1. SiO₂(101) (α-cristobalite, OSiMe3: 2.4 nm⁻², OH: 2.4 nm⁻²), C atom (in a molecule with no bond to the surface; bonded to 2 O and C) of intact adsorbed EtCOOH, at a coverage of 0.61/nm²: PBEsol ΔSCF on r²SCAN+rVV10 geometries (remark: its lab check passed, but had no case like this; one of several forms of this termination; at best metastable, as a reacted form is lower; less sure, as electrons probably drifted into a level that the hole pulls down) C 1s core ionization energy (relative to the vacuum level of the surface with no adsorbate, calibrated using one experimental peak) 293.80 eV
2. hydroxylated α-Al₂O₃(0001) slab carrying 15.3 bridging OH groups per square nanometer of surface, C atom (in a molecule with no bond to the surface; bonded to 3 H and C; one of 2 alike) of intact adsorbed tricarbonyl(2,3-dimethylbutadiene)ruthenium, at a coverage of 0.73/nm²: PBEsol ΔSCF on r²SCAN+rVV10 geometries (remark: its lab check passed, but had no case like this) C 1s core ionization energy (relative to the vacuum level of the surface with no adsorbate, calibrated using one experimental peak) 289.21 eV
3. (1̄11) face of monoclinic-phase HfO₂ hydroxylated to 2.3 terminal and 2.3 bridging OH nm⁻² with 2.3 coadsorbed H₂O nm⁻², C atom (in C12H33HfN4; bonded to 3 H and N; C-N 1.46 Å; one of 3 alike) of reacted Hf(NEtMe)4 (turned into C12H33HfN4 (with H from the slab, on Hf and O)), at a coverage of 0.76/nm²: PBEsol ΔSCF on r²SCAN+rVV10 geometries (remark: its lab check passed, but had no case like this; other products may be lower) C 1s core ionization energy (relative to the vacuum level of the surface with no adsorbate, calibrated using one experimental peak) 290.15 eV